First-principles data

When Au2CoInSb (P3m1) is calculated with SevenNet-l3i5 (machine-learned potential) (remark: without LO-TO splitting), the highest Γ-point phonon frequency is 166 cm-1.